Computed values

transition-state theory on HSE06-D3(BJ)//r²SCAN+rVV10 predicts that the reaction Mo(CO)6 → Mo(CO)5* + CO at a full inhibitor layer of isopropanol (bound by iPrOH + OH* → C3H7O* + H2O; 3.6 per nm²), less one molecule per cell, on amorphous Al2O3 with 7.2 OH per nm² (1.11 nm² cell, gas at 10 Pa) (remark: not checked against measurements; one patch of a glass that a learned potential made; the slab has a lower form; with estimated vibrations) has a log10 of net reaction events per site per second at 150 °C, disregarding competing reactions of -11.8, a log10 of net reaction events per site per second at 250 °C, disregarding competing reactions of -9.6 and a log10 of net reaction events per site per second at 350 °C, disregarding competing reactions of -8.0.
transition-state theory on r²SCAN+rVV10 predicts that the reaction MeSH → SMe* + H* (by S-H scission, opening one of the surface's Si-O bonds; MeSH = methanethiol) on amorphous SiO2 with 4.1 OH per nm² (1.45 nm² cell, gas at 10 Pa) (remark: this method missed its lab check on sticking probabilities; a lower path may exist; one patch of a glass that a learned potential made; the product can fall back, so it assumes a further step that takes 1 s; the slab has a lower form; with estimated vibrations) has a log10 of net reaction events per site per second at 150 °C, disregarding competing reactions of -14.2, a log10 of net reaction events per site per second at 250 °C, disregarding competing reactions of -14.0, a log10 of net reaction events per site per second at 350 °C, disregarding competing reactions of -13.8 and a log10 of net reaction events per site per second at 450 °C, disregarding competing reactions of -13.7.
transition-state theory on HSE06-D3(BJ)//r²SCAN+rVV10 gives the reaction Mo(CO)6 → MoC6O6(NH2)* (in which the surface's Si-N bond parts, with what it took from the surface in brackets) at a full inhibitor layer of acetic acid (bound by AcOH + NH2* → C2H3O2* + NH3; 4.3 per nm²) on amorphous Si3N4 with 4.3 NH2 and 4.3 NH per 100 Å² of surface (1.16 nm² surface unit cell, gas-phase pressure of 10 Pa) (remark: not checked against measurements; its edge-sharing tetrahedra may be unusually reactive; one patch of a glass that a learned potential made; the slab has a lower form; with estimated vibrations) a log10 of net reaction events per site per second at 150 °C, disregarding competing reactions of -13.7, a log10 of net reaction events per site per second at 250 °C, disregarding competing reactions of -11.1 and a log10 of net reaction events per site per second at 350 °C, disregarding competing reactions of -9.5.
transition-state theory on optB88-vdW//r²SCAN+rVV10 gives the reaction Ru(tmm)(CO)3 → C7H5O3Ru* + H* (by C-H scission; Ru(tmm)(CO)3 = tricarbonyl(trimethylenemethane)ruthenium) at a full inhibitor layer of acetylacetone (enol) (bound by Hacac → C5H7O2* + ½ H2; 3.3 per nm²) on clean (110) surface of molybdenum (1.54 nm² surface unit cell, gas-phase pressure of 10 Pa) (remark: not checked against measurements; assumes that the H is carried off; with estimated vibrations) a log10 of net reaction events per site per second at 150 °C, disregarding competing reactions of -30.7, a log10 of net reaction events per site per second at 250 °C, disregarding competing reactions of -25.5 and a log10 of net reaction events per site per second at 350 °C, disregarding competing reactions of -21.8.
transition-state theory on optB88-vdW//r²SCAN+rVV10 predicts that the reaction O-H* + SiH4 → O-SiH3* + H2 on amorphous Si2N2O with 1.7 NH2, 3.4 OH and 3.4 NH per nm² (1.18 nm² cell, gas at 10 Pa) (remark: r2SCAN+rVV10 missed its lab check on sticking probabilities; its edge-sharing tetrahedra may be unusually reactive; one patch of a glass that a learned potential made; the slab has a lower form) has a log10 of net reaction events per site per second at 150 °C, disregarding competing reactions of -10.7, a log10 of net reaction events per site per second at 250 °C, disregarding competing reactions of -8.3, a log10 of net reaction events per site per second at 350 °C, disregarding competing reactions of -6.7 and a log10 of net reaction events per site per second at 450 °C, disregarding competing reactions of -5.5.
transition-state theory on optB88-vdW//r²SCAN+rVV10 predicts that the reaction HfCp(NMe2)3 → C11H22HfN3* + H* (by C-H scission; HfCp(NMe2)3 = (cyclopentadienyl)tris(dimethylamido)hafnium) at a full inhibitor layer of trimethoxy(phenyl)silane (bound by SiPh(OMe)3 → SiC9H13O3* + ½ H2; 1.3 per nm²) on clean (110) surface of tungsten (1.48 nm² surface unit cell, gas-phase pressure of 10 Pa) (remark: not checked against measurements; assumes that the H is carried off; other bonds change too; with estimated vibrations) has a log10 of net reaction events per site per second at 150 °C, disregarding competing reactions of -1.9, a log10 of net reaction events per site per second at 250 °C, disregarding competing reactions of -2.4 and a log10 of net reaction events per site per second at 350 °C, disregarding competing reactions of -3.1.
transition-state theory on optB88-vdW//r²SCAN+rVV10 gives the reaction OH* + aniline → NHPh* + H2O on wurtzite ZnO(0001) surface hydroxylated with 5.6 OH/nm² at bridging sites (1.08 nm² surface unit cell, gas-phase pressure of 10 Pa) (remark: r2SCAN+rVV10 missed its lab check on sticking probabilities; includes a rearrangement of the surface; no saddle was found; the polar slab has an unscreened field) a log10 of net reaction events per site per second at 150 °C, disregarding competing reactions of 1.8, a log10 of net reaction events per site per second at 250 °C, disregarding competing reactions of 4.1, a log10 of net reaction events per site per second at 350 °C, disregarding competing reactions of 4.0 and a log10 of net reaction events per site per second at 450 °C, disregarding competing reactions of 3.8.
transition-state theory on r²SCAN+rVV10 gives the reaction O-[C4H12NSi]* + Ti(NMe2)4 → O-Ti(NMe2)3* + [C4H12NSi]NMe2* (Ti(NMe2)4 = tetrakis(dimethylamido)titanium) at a full inhibitor layer of bis(dimethylamino)dimethylsilane (bound by SiMe2(NMe2)2 + H* → SiC4H12N* + C2H7N; 2.0 per nm²), less one molecule per cell, on OH-terminated amorphous TiO2 (4.1 OH nm⁻²) (1.46 nm² surface unit cell, gas-phase pressure of 10 Pa) (remark: not checked against measurements; from a constrained structure, not a true saddle; one patch of a glass that a learned potential made; the product can fall back, so it assumes a further step that takes 1 s; the true top may be higher; with estimated vibrations) a log10 of net reaction events per site per second at 150 °C, disregarding competing reactions of -13.6, a log10 of net reaction events per site per second at 250 °C, disregarding competing reactions of -12.5 and a log10 of net reaction events per site per second at 350 °C, disregarding competing reactions of -13.1.
transition-state theory on r²SCAN+rVV10 gives the reaction Hf(NMe2)4 → HfC8H24N4(H)* (in which the surface's O-H bond parts, with what it took from the surface in brackets; Hf(NMe2)4 = tetrakis(dimethylamido)hafnium) at a full inhibitor layer of aniline (bound by aniline + OH* → C6H6N* + H2O; 4.2 per nm²) on amorphous HfO2 with 6.7 OH per nm² (1.19 nm² cell, gas at 10 Pa) (remark: not checked against measurements; a product has no bond to the surface, and might desorb; one patch of a glass that a learned potential made; the product can fall back, so it assumes a further step that takes 1 s; with estimated vibrations) a log10 of net reaction events per site per second at 150 °C, disregarding competing reactions of -16.3, a log10 of net reaction events per site per second at 250 °C, disregarding competing reactions of -17.2 and a log10 of net reaction events per site per second at 350 °C, disregarding competing reactions of -17.8.
transition-state theory on rev-vdW-DF2//r²SCAN+rVV10 gives the reaction Ru(EtCp)2 → C14H17Ru* + H* (by C-H scission; Ru(EtCp)2 = bis(ethylcyclopentadienyl)ruthenium) on H-terminated Ru(0001) with one H atom in every fcc hollow (1.01 nm² surface unit cell, gas-phase pressure of 10 Pa) (remark: this method missed its lab check on sticking probabilities; another reaction may be faster; assumes that the H is carried off) a log10 of net reaction events per site per second at 150 °C, disregarding competing reactions of -10.9, a log10 of net reaction events per site per second at 250 °C, disregarding competing reactions of -9.0, a log10 of net reaction events per site per second at 350 °C, disregarding competing reactions of -7.7 and a log10 of net reaction events per site per second at 450 °C, disregarding competing reactions of -6.8.
transition-state theory on r²SCAN+rVV10 gives the reaction RuO4 → RuO3* + O* at a full inhibitor layer of 1,3-dimethylimidazol-2-ylidene (bound by IMe → C5H7N2* + ½ H2; 3.4 per nm²) on clean (111) surface of copper (1.48 nm² surface unit cell, gas-phase pressure of 10 Pa) (remark: not checked against measurements; the inhibitors move aside, over an unknown barrier; the product can fall back, so it assumes a further step that takes 1 s; with estimated vibrations) a log10 of net reaction events per site per second at 150 °C, disregarding competing reactions of -2.1, a log10 of net reaction events per site per second at 250 °C, disregarding competing reactions of -1.6 and a log10 of net reaction events per site per second at 350 °C, disregarding competing reactions of -1.2.
transition-state theory on r²SCAN+rVV10 gives the reaction [C2H5O]* + Hf(NMe2)4 → NMe2* + [C2H5O]Hf(NMe2)3 (Hf(NMe2)4 = tetrakis(dimethylamido)hafnium) at a full inhibitor layer of ethanol (bound by EtOH → C2H5O* + ½ H2; 5.4 per nm²), less one molecule per cell, on clean (0001) surface of cobalt (1.47 nm² surface unit cell, gas-phase pressure of 10 Pa) (remark: not checked against measurements; an unconfirmed saddle; the reference layer relaxed to a lower form; with estimated vibrations) a log10 of net reaction events per site per second at 150 °C, disregarding competing reactions of -14.8, a log10 of net reaction events per site per second at 250 °C, disregarding competing reactions of -13.0 and a log10 of net reaction events per site per second at 350 °C, disregarding competing reactions of -11.8.
transition-state theory on rev-vdW-DF2//r²SCAN+rVV10 gives the reaction [C4H9O3P]H* + MoO2Cl2 → [C4H9O3P]MoO2Cl* + HCl at a full inhibitor layer of butylphosphonic acid (bound by BuPO3H2 + OH* → PC4H10O3* + H2O; 4.7 per nm²) on OH-terminated amorphous Ta2O5 (4.7 OH nm⁻²) (1.27 nm² surface unit cell, gas-phase pressure of 10 Pa) (remark: not checked against measurements; one patch of a glass that a learned potential made; the slab has a lower form; with estimated vibrations) a log10 of net reaction events per site per second at 250 °C, disregarding competing reactions of -8.9, a log10 of net reaction events per site per second at 400 °C, disregarding competing reactions of -7.0 and a log10 of net reaction events per site per second at 550 °C, disregarding competing reactions of -5.7.